Calculated properties

Crystal & Symmetry & Functional & E$_{f}$ [eV/atom] \\
\hline
IrPd2NiGe4 & Pm & DFT (PBE) & -0.3 \\
Pb$_{2}$CGe & P-4m2 & DFT (PBEsol) & 1.0 \\